Compound; Symmetry; Functional; Result
ZrPdAg; P63/mmc; r2SCAN meta-GGA; "ħω_p (intraband, unscreened) 4.78 eV; lowest unscreened intraband plasma energy over electric-field directions 3.81 eV; lowest plasmon energy 10.08 eV; Q_LSP (−ε′/ε″) at 633 nm 0.48; solar absorptance at zero transmittance 39 %; visible light transmittance of a 10 nm film 45 %"
AgAuBr4; C2/c; r²SCAN+rVV10 shifted to the HSE06 gap; "index of refraction at 589 nm for light polarized 15° from the c-axis 2.77; refractive index along the b axis at 589 nm 2.57; refractive index at 589 nm in a direction 43° from the a axis 3.18"
trigonal La2SiAt2; P-3m1, No. 164; r²SCAN+rVV10; m_e* 0.40 m_e
Laves phase U2Fe3Ge; P63/mmc; r2SCAN meta-GGA; "mean Bader charge on uranium atoms 0.79 e; mean Bader charge on iron atoms -0.26 e; mean Bader charge on germanium atoms -0.82 e"
monoclinic Fe2Mo2O7(SeO3)2·H2O; C2/c, No. 15; r²SCAN+U; "mean Bader charge on iron atoms 2.02 e; mean Bader charge on molybdenum atoms 2.83 e; mean Bader charge on hydrogen atoms 0.65 e; mean Bader charge on selenium atoms 2.13 e; mean Bader charge on oxygen atoms -1.09 e"
triclinic C16H15N3; P-1, No. 2; HSE06 hybrid DFT; "computed minimum direct band gap 3.03 eV; computed energy gap including spin-orbit interaction 3.03 eV"
trigonal Sc3SBr4Cl3; P3m1, No. 156; r²SCAN + spin-orbit coupling; "spin-orbit split-off energy 0.32 eV; VB spin splitting 0.00 meV; energy separation of the spin-split conduction bands 0.00 meV"
Tl6PoO12; R-3; r2SCAN meta-GGA; cell volume per atom 14.0 Å³/atom
Pt2Zn3Ge2; P63/mmc; r2SCAN meta-GGA; "ω_p 5.49 eV; square root of the mean-square Fermi velocity 8.85 ×10⁵ m/s; product of resistivity and mean free path 14.7 ×10⁻¹⁶ Ω m²; ħω_p,min 3.91 eV; ω_p,max 6.13 eV; product of bulk resistivity and mean free path (ρ_0λ) along the optimal axis 12.0 ×10⁻¹⁶ Ω m²"
monoclinic Pd2Ag3Au4; C2/m, No. 12; r2SCAN meta-GGA; "average atomic basin volume of palladium from Bader analysis 16.1 Å^3; average atomic basin volume of silver from Bader analysis 15.4 Å^3; average atomic basin volume of gold from Bader analysis 18.3 Å^3"
monoclinic RbLiPuCl5; C2/c, No. 15; r²SCAN+rVV10; local magnetic moment on Pu 4.71 μB
Tl2MnZr2S6; C2/m; r²SCAN+rVV10 shifted to the HSE06 gap; "RI at 589 nm (along c) 3.32; refractive index at 589 nm in a direction 21° from the a axis 3.44; real part of the refractive index at 589 nm with the electric field 14° off the b axis 3.56"
rhombohedral NaLi2AlH6; R3, No. 146; HSE06 hybrid DFT; computed E_g 4.74 eV
monoclinic TlAgPuCl5; C2/c, No. 15; r²SCAN+rVV10; "magnitude of the spin contribution to the plutonium magnetic moment in the presence of SOC 4.54 μB; total m_s (with SOC) 4.86 μB per formula unit"
orthorhombic ScAu2Ge; Cmcm, No. 63; r2SCAN meta-GGA; "reflectivity at 450 nm 56 %; reflectivity at 550 nm 54 %; reflectivity at 633 nm 57 %; reflectivity at 650 nm 57 %"
triclinic Rb2NbSe3; P-1, No. 2; r²SCAN+rVV10 shifted to the HSE06 gap; "refractive index n (λ → ∞) 2.19; high-frequency dielectric constant 4.78; 589 nm refractive index 2.39; long-wavelength birefringence 0.233; birefringence at 589 nm 0.183; optical absorption edge at 1 μm⁻¹ (direct transitions only) 2.04 eV"
orthorhombic La6As4P; Cmcm, No. 63; r²SCAN+rVV10; "La 5d orbital occupancy per atom 2.0; La 4f orbital occupancy per atom 0.1; E_F-referenced center of mass of the occupied La 4f partial DOS -2.06 eV; As 4s orbital occupancy per atom 1.5; E_F-referenced center of mass of the occupied As 4s partial DOS -10.38 eV; As 4p orbital occupancy per atom 3.7"
tetragonal CrZrTiO6; P42nm, No. 102; HSE06 hybrid DFT; computed minimum direct band gap 1.74 eV
rhombohedral Cs4Ce3AgS8; R-3m, No. 166; r²SCAN+rVV10; "ω_p 0.12 eV; square root of the mean-square Fermi velocity 0.11 ×10⁵ m/s; product of resistivity and mean free path 432 ×10⁻¹⁶ Ω m²; ħω_p,min 0.04 eV; ω_p,max 0.14 eV; product of bulk resistivity and mean free path (ρ_0λ) along the optimal axis 304 ×10⁻¹⁶ Ω m²"
triclinic C18H24Cl2N4O2; P-1, No. 2; HSE06 hybrid DFT; "computed minimum direct band gap 4.61 eV; computed energy gap including spin-orbit interaction 4.61 eV"
tetragonal Ba2AgGa; P4/mmm, No. 123; r2SCAN meta-GGA; "reflectivity at 450 nm 53 %; reflectivity at 550 nm 40 %; reflectivity at 633 nm 49 %; reflectivity at 650 nm 52 %"
tetragonal Ti4CoIr; P4/mmm, No. 123; r2SCAN meta-GGA; "elastic shear modulus 91.5 GPa; elastic modulus (E) 231 GPa; transverse contraction ratio 0.26; mass per unit volume 8.25 g/cm3; K 164 GPa; universal anisotropy index (5G_V/G_R + K_V/K_R − 6) 0.15"
monoclinic ordered Cs0.5K0.5FeI4; C2/m, No. 12; r²SCAN+U+rVV10; "shortest Fe–I bond length 2.55 angstrom; shortest K–I bond length 3.60 angstrom; shortest Cs–I bond length 3.80 angstrom"
monoclinic K3Cd2PtO6; C2/m, No. 12; r2SCAN meta-GGA; computed energy gap including spin-orbit interaction 0.00 eV
hexagonal SrLa5Sn3; P63/mcm, No. 193; r2SCAN meta-GGA; "ω_p 2.26 eV; square root of the mean-square Fermi velocity 3.48 ×10⁵ m/s; product of resistivity and mean free path 35.5 ×10⁻¹⁶ Ω m²; ħω_p,min 1.64 eV; ω_p,max 3.15 eV; product of bulk resistivity and mean free path (ρ_0λ) along the optimal axis 18.8 ×10⁻¹⁶ Ω m²"
CaCuGe; P-6m2; r2SCAN meta-GGA; "CIELAB lightness L* 73; CIELAB red-green coordinate a* 9; b* value -7; metric chroma C*_ab 12"
orthorhombic K2Zn3S4; Ibam, No. 72; r²SCAN + spin-orbit coupling; "VB spin splitting 0.00 meV; VB spin-splitting coefficient α 0.00 eV Å; energy separation of the spin-split conduction bands 0.00 meV; spin-splitting coefficient α for conduction electrons 0.00 eV Å"
LaMnSi2; P21/m; r2SCAN meta-GGA; "shortest Mn–Si bond length 2.40 angstrom; shortest Si–Si distance 2.45 angstrom; shortest La–Si bond length 3.08 angstrom"
TiCo2Pd; P4/mmm; r2SCAN meta-GGA; "orbital-resolved DOS at E_F for Ti 3d (eV⁻¹ per Ti atom) 0.37; orbital-resolved DOS at E_F for Co 3d (eV⁻¹ per Co atom) 0.63; orbital-resolved DOS at E_F for Pd 4d (eV⁻¹ per Pd atom) 0.076"
monoclinic Cu5P; C2/m, No. 12; r2SCAN meta-GGA; "ħω_p (intraband, unscreened) 6.35 eV; lowest unscreened intraband plasma energy over electric-field directions 5.46 eV; lowest plasmon energy 16.94 eV; Q_LSP (−ε′/ε″) at 633 nm 0.54; solar absorptance at zero transmittance 32 %; visible light transmittance of a 10 nm film 22 %"
orthorhombic Mg2Zr3NiIr2Al; Amm2, No. 38; r2SCAN meta-GGA; "elastic shear modulus 42.6 GPa; elastic modulus (E) 115 GPa; transverse contraction ratio 0.35; mass per unit volume 8.27 g/cm3; K 130 GPa; universal anisotropy index (5G_V/G_R + K_V/K_R − 6) 2.5"
Pt3Au5; Cmmm; r2SCAN meta-GGA; "mean Bader charge on platinum atoms -0.08 e; mean Bader charge on gold atoms 0.05 e"